With rev-vdW-DF2, we obtain for Hf3Se5S (P31m, No. 157) a calculated band gap of 0.58 eV.
Calculations on the (100) ε-InAu3 surface (slab thickness = 9.4 Å) with PBEsol yield a calculated band gap of 0.00 eV.
Calculations on the (110) 3C-SiC surface (hydrogen-terminated film, 10.8 Å thick) with WC yield a calculated band gap of 1.72 eV. Experiment gives bulk SiC (3C, F-43m) a band gap of 2.4 eV (300 K).
With revPBE, we obtain for the (110) NiCoW2 surface (Pmmm, No. 47) (slab thickness = 8.7 Å) a calculated band gap of 0.00 eV.
With HSE06@PBE, we obtain for the (100) Zn2HgSeTe2 surface (Imm2, No. 44) (slab thickness = 8.6 Å) a calculated band gap of 1.94 eV.
Calculations on InScO3 (R3c, No. 161) with B3LYP yield a calculated band gap of 4.52 eV.
Calculations on an isolated sheet of SnZrS2Se2 with HSE06 yield a calculated band gap of 0.50 eV.
With PBEsol, we obtain for Ga3As2N (Cmc21, No. 36) a calculated band gap of 0.67 eV.
With PBE, we obtain for the (110) CoFeBeSi surface (F-43m, No. 216) (slab thickness = 9.4 Å) (remark: doubtful) a calculated band gap of 0.00 eV.
Calculations on the (110) surface of alpha-CsCl (Pm-3m) (11.5 Å film) with PBEsol yield a calculated band gap of 4.47 eV. In experiments on bulk CsCl (Pm-3m), the band gap is 8.4 eV (approximate, exciton absorption not clearly separated, optical absorption).
Calculations on the (11-20) surface of CuPt-ordered In2PAs (R3m) (6.3 Å film) with HSE06 yield a calculated band gap of 1.14 eV.
Calculations on an isolated sheet of ordered In0.5Ga0.5Se (P-3m1, No. 164) (layer count 4) with HSE06@PBE yield a calculated band gap of 1.25 eV.